Simulation summary

* Si(110) slab with H atoms on the remaining surface sites, band of the Ge-H stretch of GeH3 bonded to Si (one mode per cell) at the reacting site after the step GeH4(g) → GeH3* + H* (at two bonded surface atoms (bare Si and bare Si)), lateral cell size 1.3 nm²: GGA-PBEsol (remark: not checked against measurements; the product may have lower forms; rough, from few k-points) infrared band strength per cell, summed over the two in-plane axes 250 km/mol
* amorphous SiO<sub>2</sub> surface with 4.1 OH groups per nm², band of the rock of CH3 bonded to N (the 2nd highest in wavenumber of 3 such; 3 modes per cell) at the reacting site before the step O-H* + O-Hf(C5H5)(NMe2)2* → (O)2Hf(C5H5)(NMe2)* + HNMe2 (earlier: HfCp(NMe2)3 binds at O-H and loses NMe2 as HNMe2), lateral cell size 1.5 nm²: rev-vdW-DF2 (remark: not checked against measurements; one small patch, and a learned potential made the glass) infrared intensity per cell for polarization perpendicular to the surface 14 km/mol
* bare AlN(10-10), band of the antisymmetric deformation of CH3 bonded to N (mixed with the umbrella of CH3 bonded to N; the lower in wavenumber of 2 such; 2 modes per cell) at the reacting site after the step SiMe3(NMe2) → SiMe3* + NMe2*, 0.9 nm² cell: rev-vdW-DF2 (remark: not checked against measurements; the product may have lower forms) infrared intensity per cell for polarization perpendicular to the surface 2.1 km/mol
* β-Si3N4(0001) with 6.0 NH2 and 6.0 NH per nm², band of the rock of CH3 bonded to N (mixed with the antisymmetric deformation of CH3 bonded to N; the highest in wavenumber of 3 such; 2 modes per cell) at the reacting site after the step N-H* + SiMe2(NMe2)2 → N-SiMe(NMe2)2* + CH4, 1.5 nm² cell: r2SCAN+rVV10 (remark: not checked against measurements; the product may have lower forms) infrared intensity per cell for polarization perpendicular to the surface 19 km/mol
* Ge(110) slab with H atoms on the remaining surface sites, band of the Si-H stretch of SiH bonded to two Cl and Ge (one mode per cell) at the reacting site after the step SiH2Cl2(g) → SiHCl2* + H* (at two bonded surface atoms (bare Ge and bare Ge)), lateral cell size 1.4 nm²: r2SCAN+rVV10 (remark: not checked against measurements; this method's intensities are noisy on Si and Ge, and weak ones by twofold or more; the product may have lower forms) infrared intensity per cell for polarization perpendicular to the surface 0.0 km/mol
* HfO<sub>2</sub>(-111) (monoclinic, hydroxylated, terminal OH 2.3/nm², bridging OH 2.3/nm²), band of the skeletal bend at Hf bonded to five O (mixed with the Hf-O stretch of O bonded to two Hf; skeletal bend at Hf bonded to seven O; the higher in wavenumber of 2 such; one mode per cell) at the reacting site after the step O-H* + Hf(OMe)4 → O-Hf(OMe)3* + MeOH, lateral cell size 1.3 nm²: r2SCAN+rVV10 (remark: not checked against measurements; the product may have lower forms) infrared intensity per cell for polarization perpendicular to the surface 32 km/mol
* hydroxylated α-Al<sub>2</sub>O<sub>3</sub>(0001) slab bearing 15.3 bridging OH per square nanometer of surface, band of the rock of CH3 bonded to Si (the 2nd highest in wavenumber of 3 such; 2 modes per cell) at the reacting site after the step O-H* + SiMe3(NMe2) → O-SiMe3* + HNMe2, lateral cell size 1.4 nm²: r2SCAN+rVV10 (remark: not checked against measurements; the product may have lower forms) infrared intensity per cell for polarization perpendicular to the surface 2.7 km/mol
* (2×1)-reconstructed Si<sub>0.5</sub>Ge<sub>0.5</sub>(100) surface with each dimer atom capped by a single H, band of the Mo-Si stretch of Si bonded to two Ge, Mo and Si (mixed with the motion of the slab's own bonds; one mode per cell) at the reacting site after the step Si-H* + MoO2Cl2 → Si-MoO2Cl* + HCl, lateral cell size 1.2 nm²: r2SCAN+rVV10 (remark: not checked against measurements; this method's intensities are noisy on Si and Ge, and weak ones by twofold or more; one random arrangement of the alloy; the product may have lower forms; less sure, as it couples to atoms that were held) infrared intensity per cell for polarization perpendicular to the surface 0.5 km/mol